r2SCAN run on monoclinic Cu₂CdSiSTe₂Se (Cm), shear strain of +3.6% between the [100] and [010] directions finished: frequency of the lowest Γ-point optical mode (negative values denote imaginary frequencies) = 43.45 cm^-1
MACE-MPA-0 (machine-learned potential) run on hexagonal CaCdOSe (P6₃mc) finished: atomic volume = 21 Å³ per atom
HSE06 run on rhombohedral Be₂Zn₃S₅ (R3m) finished: computed E_gap = 3.9 eV
optB88-vdW run on trigonal ZrPtSe₂Te₂ (P3m1) finished: computed E_gap = 0.0 eV